DFT results

With r²SCAN+SOC, we obtain for Sb incorporated on the Si sublattice (Sb<sub>Si</sub>) (4-fold site) in Cu<sub>4</sub>MgCa<sub>2</sub>Si<sub>3</sub> [P-4m2, No. 115] (1 in 12) an electronic DOS in a window of about ±0.4 eV centered on the Fermi energy of 0.368 states/eV per atom.

With HSEsol, we obtain for a neutral Zr-on-Hf antisite in Hf2ZrTaS8 [C2/m] (36-atom cell) an electronic DOS in a window of about ±0.4 eV centered on the Fermi energy of 0.271 states/eV per atom.

Calculations on neutral antisite Si on the Al sublattice (Si<sub>Al</sub>) in Al<sub>3</sub>PdLa<sub>3</sub>Si<sub>2</sub> [P31m, No. 157] (27-atom cell) with r²SCAN yield an electronic DOS in a window of about ±0.4 eV centered on the Fermi energy of 0.419 states/eV per atom.

With r²SCAN, we obtain for Ir<sub>5</sub>Ta<sub>4</sub> [I4/mmm, No. 139] (remark: doubtful: the cell's symmetry or starting geometry may have kept it from a lower structure) an electronic DOS in a window of about ±0.4 eV centered on the Fermi energy of 0.613 states/eV per atom.

Calculations on NiTa<sub>8</sub>B<sub>6</sub> [C2/m, No. 12] (far pair) with r²SCAN+SOC yield an electronic DOS in a window of about ±0.4 eV centered on the Fermi energy of 0.399 states/eV per atom.

With PBEsol, we obtain for Al<sub>2</sub>CuPtTi<sub>2</sub> [P-6m2, No. 187] an electronic DOS in a window of about ±0.4 eV centered on the Fermi energy of 0.815 states/eV per atom.

Calculations on a neutral B interstitial in Ba6GaSb2 [P31m] (27-atom cell) with PBEsol yield an electronic DOS in a window of about ±0.4 eV centered on the Fermi energy of 0.793 states/eV per atom.

Calculations on InFeTi<sub>2</sub> [P-1, No. 2] with r²SCAN yield an electronic DOS in a window of about ±0.4 eV centered on the Fermi energy of 0.729 states/eV per atom.

Calculations on Mo incorporated on the vanadium sublattice (Mo<sub>V</sub>) in A15 PtV<sub>3</sub> (1 in 24) with r²SCAN+SOC yield an electronic DOS in a window of about ±0.4 eV centered on the Fermi energy of 1.139 states/eV per atom.

With HSE06, we obtain for In substituting for Pd (next to 6 Ag, 4 Pd and 2 Sn) in Pd3Ag2Sn [P2/m] (1 in 12) an electronic DOS in a window of about ±0.4 eV centered on the Fermi energy of 0.293 states/eV per atom.

Calculations on Co incorporated on the Pd sublattice (Co<sub>Pd</sub>) in Ga<sub>4</sub>NiPd<sub>2</sub>Ca [R-3m, No. 166] (1 in 8) with HSE06 yield an electronic DOS in a window of about ±0.4 eV centered on the Fermi energy of 0.321 states/eV per atom.

With r²SCAN+D3(BJ)+SOC, we obtain for La<sub>8</sub>SbP<sub>3</sub>Te<sub>4</sub> [R-3m, No. 166] an electronic DOS in a window of about ±0.4 eV centered on the Fermi energy of 0.418 states/eV per atom.

With r²SCAN+rVV10, we obtain for vanadium incorporated on the Nb sublattice in Pd<sub>2</sub>Nb [Immm, No. 71] (1 in 9) an electronic DOS in a window of about ±0.4 eV centered on the Fermi energy of 0.629 states/eV per atom.

Calculations on a neutral Co vacancy (next to 3 Ag, 6 Co and 3 Cu) in Co2Ag2Cu [R3m] (35-atom cell) with PBEsol yield an electronic DOS in a window of about ±0.4 eV centered on the Fermi energy of 0.914 states/eV per atom, a spin polarization P close to the Fermi level of -66.32 %, a total spin moment per cell of 21.78 μB and a maximum spin magnetic moment on a single atom of 1.784 μB.

Calculations on In<sub>2</sub>RhMg<sub>6</sub> [P31m, No. 157] with HSE06 (remark: doubtful) yield an electronic DOS in a window of about ±0.4 eV centered on the Fermi energy of 0.322 states/eV per atom.

With HSE06, we obtain for a neutral Sb vacancy (V<sub>Sb</sub>) in Zr<sub>3</sub>Hf<sub>2</sub>Sb<sub>3</sub> [P6<sub>3</sub>/mcm, No. 193] (32-atom cell) an electronic DOS in a window of about ±0.4 eV centered on the Fermi energy of 0.576 states/eV per atom.

With r²SCAN, we obtain for W incorporated on the vanadium sublattice (W<sub>V</sub>) in B2 RuV (1 in 16) an electronic DOS in a window of about ±0.4 eV centered on the Fermi energy of 1.293 states/eV per atom.

With HSE12, we obtain for Pd<sub>3</sub>Ti [I4/mmm, No. 139] an electronic DOS in a window of about ±0.4 eV centered on the Fermi energy of 0.287 states/eV per atom.

Calculations on a neutral Pt vacancy (V<sub>Pt</sub>) (next to 7 Mg, 1 Mn and 4 Pt) in Pt<sub>6</sub>MnMg<sub>5</sub> [Immm, No. 71] (24-atom cell) with rMS-RPBEl yield an electronic DOS in a window of about ±0.4 eV centered on the Fermi energy of 0.275 states/eV per atom, a spin polarization P close to the Fermi level of -7.74 %, a total spin moment per cell of 9.002 μB and a maximum spin magnetic moment on a single atom of 4.064 μB.

With PBEsol, we obtain for Zr substituting for Ti in TiPo [P63/mmc] (1 in 18) an electronic DOS in a window of about ±0.4 eV centered on the Fermi energy of 0.897 states/eV per atom.

With PBEsol, we obtain for B2 cobalt aluminide an electronic DOS in a window of about ±0.4 eV centered on the Fermi energy of 0.474 states/eV per atom.

Calculations on a neutral Ni vacancy (V<sub>Ni</sub>) in ZnNi<sub>2</sub>Y<sub>3</sub> [P4/mmm, No. 123] (24-atom cell) with HSE06 yield an electronic DOS in a window of about ±0.4 eV centered on the Fermi energy of 0.568 states/eV per atom.

Calculations on a neutral Sc vacancy (V<sub>Sc</sub>) (14-fold site) in Sc<sub>3</sub>Mg<sub>5</sub> [Cmmm, No. 65] (32-atom cell) with AM05 yield an electronic DOS in a window of about ±0.4 eV centered on the Fermi energy of 0.926 states/eV per atom.

With r²SCAN+SOC, we obtain for Ga incorporated on the Zn sublattice (Ga<sub>Zn</sub>) in ZnIr<sub>2</sub>Hf [Fm-3m, No. 225] (1 in 8) (remark: doubtful) an electronic DOS in a window of about ±0.4 eV centered on the Fermi energy of 0.369 states/eV per atom.

With PBEsol, we obtain for Re incorporated on the Mo sublattice (Re<sub>Mo</sub>) (8-fold site) in Mo<sub>5</sub>Ge<sub>3</sub>C [P6<sub>3</sub>/mcm, No. 193] (1 in 20) an electronic DOS in a window of about ±0.4 eV centered on the Fermi energy of 0.714 states/eV per atom.

With r²SCAN+SOC, we obtain for ZnRh<sub>2</sub>Ge [Fm-3m, No. 225] an electronic DOS in a window of about ±0.4 eV centered on the Fermi energy of 0.472 states/eV per atom.

Calculations on Ag3AuAl2 [Amm2] with PBEsol yield an electronic DOS in a window of about ±0.4 eV centered on the Fermi energy of 0.238 states/eV per atom and an energy relative to the composition-weighted average of Au<sub>2</sub>Al and Ag<sub>2</sub>Al in their I4/mmm forms of -15.81 meV/atom.

With PBEsol, we obtain for neutral antisite Si on the C sublattice (Si<sub>C</sub>) (next to 3 Ta and 3 Ti) in Ti<sub>2</sub>TaC<sub>2</sub>Si [P-3m1, No. 164] (48-atom cell) an electronic DOS in a window of about ±0.4 eV centered on the Fermi energy of 0.273 states/eV per atom.

Calculations on Ta2Ge [Pnma] with r²SCAN yield an electronic DOS in a window of about ±0.4 eV centered on the Fermi energy of 0.346 states/eV per atom.

With PBEsol, we obtain for Au substituting for Pd in WIr2Pd [P-6m2] (under +0.75% of biaxial strain in the (0001) plane, 11.1% Au) an electronic DOS in a window of about ±0.4 eV centered on the Fermi energy of 0.715 states/eV per atom.

With HSE06, we obtain for Cd incorporated on the Zn sublattice (Cd<sub>Zn</sub>) (next to 2 Ga and 1 Zn) in Ga<sub>2</sub>Zn<sub>4</sub>Ba<sub>3</sub> [C2/m, No. 12] (1 in 12) an electronic DOS in a window of about ±0.4 eV centered on the Fermi energy of 0.602 states/eV per atom.

Calculations on Fe<sub>3</sub>HoB<sub>2</sub> [P6/mmm, No. 191] with PBEsol yield an electronic DOS in a window of about ±0.4 eV centered on the Fermi energy of 1.468 states/eV per atom, a spin polarization P close to the Fermi level of -65.24 % and a maximum spin magnetic moment on a single atom of 3.665 μB.